First-principles data

At the mBEEF level, a neutral vacant oxygen site (next to 2 Nb and 1 V) in VNbO$_{4}$ (space group Pmma) (simulation box of 24 atoms) shows a density of states within about 0.4 eV of the Fermi level of 0.357 states/eV per atom, a spin polarisation near the Fermi level of 51.79 %, a net spin moment of the cell of 6.026 μB and a largest spin moment on one atom of 1.642 μB.
In the lab, CdS (P63mc) shows a band gap of 2.4 eV (greenockite). At the r²SCAN level, greenockite (cadmium sulfide) shows a calculated band gap of 1.6 eV.
According to r²SCAN, Mn substituting for Ti in TiB2 (space group P-3m1) (1 in 18) has a density of states within about 0.4 eV of the Fermi level of 0.146 states/eV per atom, a spin polarisation near the Fermi level of 21.19 %, a net spin moment of the cell of 3.555 μB and a largest spin moment on one atom of 3.202 μB.
According to HSE06, Zr substituting for Ti in Ti2Pd5 (space group P-1) (1 in 8) has a density of states within about 0.4 eV of the Fermi level of 0.448 states/eV per atom.
At the SevenNet-0 (machine-learned potential) level, Hf$_{4}$Zr$_{2}$CO$_{2}$ (space group C2/m) shows a bulk modulus of 158 GPa.
At the MS-B86bl level, the neutral oxygen interstitial in Sr$_{2}$Pd$_{4}$SnSb$_{3}$ (space group P$\bar{4}$m2) (30-atom supercell, referenced to the pure elements) (remark: doubtful: it includes the strain energy of another functional's geometry) shows a formation energy of -1.6 eV.
At the M08-SO level, neutral antisite vanadium on the lithium sublattice (next to 4 Li, 4 N and 2 V) in Li$_{7}$VN$_{4}$ (lithium nitridovanadate) (space group P4$_{2}$/nmc) (simulation box of 48 atoms) (remark: doubtful) shows a calculated widest gap near the Fermi level of 4.929 eV.
At the PBEsol level, W substituting for Si (site 4 of 8) in 24R-SiC (space group R3m) (12.5% W) (remark: doubtful) shows a net spin moment of the cell of 0.113 μB and a largest spin moment on one atom of 0.021 μB.
According to HSE06, a neutral vacant boron site (site 3 of 8) in Co$_{7}$NiB$_{8}$ (space group Pm) (simulation box of 32 atoms) (remark: doubtful: the average over energy may be far from the value at the Fermi level itself, and can even change the other way) has a density of states within about 0.4 eV of the Fermi level of 0.259 states/eV per atom.
At the PET-OMat-S+D3(BJ) (machine-learned potential) level, a neutral P vacancy (site 3 of 5) in In2Al3P5 (space group Cm) (30-atom cell, from the pure elements) shows a formation energy of 2.3 eV.
According to HISS, Cr substituting for Mo (next to 6 S) in NbMo3S7Se (space group Pm) (1 in 6) has a net spin moment of the cell of 1.787 μB and a largest spin moment on one atom of 2.691 μB.
According to r2SCAN+D4, the (100) surface of Mg$_{2}$CuInS$_{4}$ (space group I$\bar{4}$2m) (film thickness 14.0 Å) has an electron affinity of 3.7 eV.
At the LDA level, a neutral vacant lanthanum site in LaCoC (space group P4$_{2}$/mmc) (24-atom supercell, referenced to the pure elements) (remark: doubtful: it includes the strain energy of another functional's geometry) shows a formation energy of 5.6 eV.
At the vdW-DF-cx level, the (010) surface of La5Ag4 (space group C2/m) (4.0 Å film) shows a calculated band gap of 0.0 eV.
At the HSE06 level, the (010) surface of PbSnS2 (space group Pmmn) (8.8 Å film) shows an ionization energy of 4.2 eV.
According to HSE06, the (11$\bar{2}$0) surface of In$_{2}$GaPSb$_{2}$ (space group P3m1) (film thickness 8.7 Å) has a calculated smallest direct gap of 1.507 eV.
According to r2SCAN+SOC, substitutional scandium on the niobium site in YNbSi (space group P4/nmm) (substitution level 1/8) has a density of states within about 0.4 eV of the Fermi level of 0.742 states/eV per atom.
According to PET-MAD-S 1.6+D3(BJ) (machine-learned potential), substitutional indium on the cadmium site in RaCd$_{2}$Sb$_{2}$ (space group P$\bar{3}$m1) (substitution level 1/12) has a substitution energy of 0.2 eV.
At the MACE-MPA-0 (machine-learned potential) level, a neutral vacant manganese site (next to 8 Mn) in Mn$_{11}$Si$_{5}$ (space group Pm$\bar{3}$m) (supercell of 32 atoms, under silicon-rich conditions) shows a formation energy of 1.0 eV.
According to HSE06, the (001) surface of MnPd$_{10}$ (space group C2/m) (film thickness 11.8 Å) has a work function of 4.6 eV.
At the PBEsol level, HfAsP (space group P4/nmm) shows a bulk modulus of 133 GPa.
At the r2SCAN+rVV10 level, Zn substituting for In in Pd4In3 (space group R-3) (1 in 12) shows a density of states within about 0.4 eV of the Fermi level of 0.365 states/eV per atom.
At the r²SCAN level, Ge substituting for O (site 3 of 4) in TaVO5 (space group Pnma) (1 in 20) (remark: doubtful: differences from other cells or methods may come from unequal k-meshes, smearings or other settings) shows a largest spin moment on one atom of 1.410 μB.
At the PBEsol level, Cu substituting for Mg in SrCa2MgAu4 (space group R-3m) (1 in 4) shows a density of states within about 0.4 eV of the Fermi level of 0.508 states/eV per atom.
At the r²SCAN level, neutral antisite palladium on the titanium sublattice in TiPd$_{5}$Si (space group P4/mmm) (simulation box of 28 atoms) shows a density of states within about 0.4 eV of the Fermi level of 0.337 states/eV per atom.
According to r2SCAN+rVV10, a nanosheet of Hf$_{2}$ZrSn$_{2}$S$_{10}$ (space group Cm) (1 ML) has an electron affinity of 5.7 eV.
At the PET-OMat-S (machine-learned potential) level, the (110) surface of CsRbTe$_{3}$ (space group Cmc2$_{1}$) (film thickness 6.8 Å) shows a surface energy of 0.1 J/m².
At the PBEsol level, substitutional vanadium on the tantalum site in a sheet of Hf$_{2}$TaS$_{3}$Se$_{3}$ (doped with 25% vanadium) shows a density of states within about 0.4 eV of the Fermi level of 0.358 states/eV per atom, a spin polarisation near the Fermi level of 16.00 %, a net spin moment of the cell of 2.116 μB and a largest spin moment on one atom of 1.664 μB.
According to optB86b-vdW, Ta substituting for Ti (site 5 of 5) in Ti7VSi8 (space group Pmmm) (1 in 14) has a density of states within about 0.4 eV of the Fermi level of 0.653 states/eV per atom.
At the GAM level, substitutional tellurium on the iodine site (site 1 of 2) in CsCrI$_{3}$ (cesium chromium triiodide) (space group Pbcn) (substitution level 1/24) shows a net spin moment of the cell of 31 μB and a largest spin moment on one atom of 3.820 μB.
At the HSE06 level, MgHgS2 (space group Pna21) shows a calculated band gap of 2.4 eV.
According to HSE06, substitutional gold on the silicon site in Co$_{2}$ZrSi$_{2}$ (space group I4/mmm) (substitution level 1/10) has a density of states within about 0.4 eV of the Fermi level of 0.325 states/eV per atom.